Simulation summary

crystal; space group; case; theory; remark; magnetic moment [μB/atom]
SrCaMnSeO6; I-4, No. 82; -; hybrid DFT (HSE06); not the ground state; 0.30
Y2Mn2FeCoGe4; C222, No. 21; -; PBEsol+SOC; doubtful: the result may owe much to the strain of another method's geometry; 0.65
MoBr3; C2/m, No. 12; keeping the MoCl3 lattice; DFT (r2SCAN); -; 0.00
Ta2Ti3CN4; P-6m2, No. 187; -; hybrid DFT (HSE06); -; 0.36
NdNi4Ag; F-43m, No. 216; -; PBEsol+U; -; 0.47
EuZn; P4/mmm, No. 123; -; LDA+U; -; 0.00
ZrV2TaN4; P2/m; -; hybrid DFT (HSE06); -; 0.41
Mn3Pt; Pm-3m; -; hybrid DFT (HSE06); -; 2.91